DFT results

We ran B3LYP-D4/C-PCM with no outer waters on aqueous [Sr(C6H5O7)(H2O)5]⁻ (dodecahedral, singlet, ligand bound by 1 alcohol OH and 2 carboxyl O, protonated at coordinated alcohol O; ligand, in any protonation state: citrate) and found that its highest harmonic wavenumber is 3852 cm-1.
When the 96 O atoms in low-density a-InGaZnO$_{4}$ model with ρ = 4.75 g·cm⁻³ (defect-free, melt-quenched sample 5) is calculated with DFT (r2SCAN) (remark: not checked against measurements; a learned potential made the glass), the mean initial-state O 1s binding-energy shift (of the 13 bonded to 2 Ga and 1 Zn, relative to the mean of all) is 0.00 eV, the mean initial-state O 1s binding-energy shift (of the 6 bonded to 1 Ga and 2 Zn, relative to the mean of all) is -0.16 eV, the mean initial-state O 1s binding-energy shift (of the 11 bonded to 2 In and 1 Ga, relative to the mean of all) is -0.20 eV, the mean initial-state O 1s binding-energy shift (of the 8 bonded to 2 In, 1 Ga and 1 Zn, relative to the mean of all) is 0.26 eV, the mean initial-state O 1s binding-energy shift (of the 6 bonded to 2 In and 1 Zn, relative to the mean of all) is -0.13 eV and the mean initial-state O 1s binding-energy shift (of the 4 bonded to 2 In and 2 Zn, relative to the mean of all) is -0.18 eV.
When the reaction [Cu(NH$_{3}$)$_{2}$(H$_{2}$O)$_{4}$]²⁺ + NH$_{3}$ ⇌ [Cu(NH$_{3}$)$_{3}$(H$_{2}$O)$_{2}$]²⁺ + 2 H$_{2}$O in aqueous solution is calculated with r2SCAN-D4/SMD//B3LYP-D4 with 12 explicit outer waters (remark: the same calculation in ωB97M-V/SMD missed its lab check; the method's mean absolute error on like measurements is 1.9 log units), the log10 of the binding constant at 25 °C is 5.3.
When the gas-phase reaction SiCl(CH3)3 + SiH3OSiOSiH3 → Si(CH3)3(SiCl(OSiH3)2) (second reactant: a molecular model of a twofold Si, which is a silylene; surface modeled: silica) is calculated with transition-state theory with Eckart tunneling on ωB97M-V//ωB97X-D3(BJ) (remark: not checked against measurements), the log10 of the reaction probability per collision (100 °C, high-pressure limit) is -15.5, the log10 of the reaction probability per collision (200 °C, high-pressure limit) is -13.6, the log10 of the reaction probability per collision (300 °C, high-pressure limit) is -12.3 and the log10 of the reaction probability per collision (400 °C, high-pressure limit) is -11.4.